DFT results

| formula | system | functional | remark | result |
|---|---|---|---|---|
| AlN(0001) surface, elsewhere covered by H | reaction N2H4(g) + C2H5* → N2H3* + C2H6(g) (exchange with a surface group; the molecule's H atom bonds to the surface group's C atom, and the rest of the molecule stays on the surface) at a surface Al atom, H on three top atoms in four, a neighbouring Al bears H, 1.00 nm² cell | r²SCAN+rVV10 | the surface rearranged as it relaxed | outward dipole moment of the cell at the transition state relative to the unreacted surface 0.52 e Å; change in outward dipole moment per cell from the pre-reaction to the post-reaction surface (any gaseous product removed) 0.20 e Å |
| H-terminated Si(100)-(2×1) (one H per dimer atom) | etch step (*Si)2(*SiH)Si• + CF4(g) → (*Si)2(*SiH)SiF + CF3(g) (the dangling bond taking F from CF4), periodic slab with a lateral area of 1.18 nm² | r²SCAN+rVV10 | - | outward dipole moment of the cell at the TS relative to the unreacted surface 0.15 e Å; q_Hirshfeld(reacting Si, TS) 0.08 e; q_Hirshfeld(reacting C, TS) 0.33 e; q_Hirshfeld(reacting F, TS) -0.17 e; change in outward dipole moment per cell after the reaction step and removal of any gaseous product, relative to the surface before the step -0.12 e Å |